First-principles data

Q: What does r²SCAN give for Ta_Nb (11-fold site) in Nb5Si3 (Fmmm) (substituted fraction x = 1/20)?
A: The near-Fermi-level density of states (DOS, window half-width ≈ 0.4 eV) is 0.389 states/eV per atom.

Q: What does r²SCAN give for In_Cu in chalcopyrite CuAlSe2 (I-42d) (10% In doping)?
A: The lattice constant a is 5.681 angstrom, the cell parameter along the c axis is 11.09 angstrom, the avg. dopant–NN distance (4 neighbors) is 2.929 angstrom and the lattice volume change on a per-atom basis is 3.509 %.

Q: What does SCAN+rVV10 give for V_Nb⁰ (site 2 of 2) in TiNb4WC4 (P-1) (supercell size: 30 atoms, reference: pure elements) (remark: doubtful: it includes the strain energy of another functional's geometry)?
A: The E_f is 4.29 eV.

Task: estimate the LDA result for Rh4PtGa5 (P4/mmm).
Answer: near-Fermi-level density of states (DOS, window half-width ≈ 0.2 eV) 0.367 states/eV per atom

Q: What does GGA-PBEsol give for ZrCu4Al (F-43m)?
A: The near-Fermi-level density of states (DOS, window half-width ≈ 0.4 eV) is 0.547 states/eV per atom, the isotropic shear modulus μ (Hill approximation) is 49.25 GPa, the Hill Young's modulus E_H is 133.3 GPa, the C11 is 187.3 GPa, the C12 is 133.1 GPa and the C44 is 73.44 GPa.

Task: estimate the HSE result for Al3N2As (Cmc21).
Answer: orientationally averaged effective hole mass (harmonic average) 0.867 m_0

Task: estimate the r²SCAN result for a Fe6PdNi5(0 1 0) slab (Cmmm) (15.9 Å thick).
Answer: surface formation energy 2.56 J/m²

Q: What does GGA-PBEsol give for a Ti3Cu2Al4(0 0 1) slab (C2/m) (13.5 Å thick)?
A: The WF is 4.23 eV.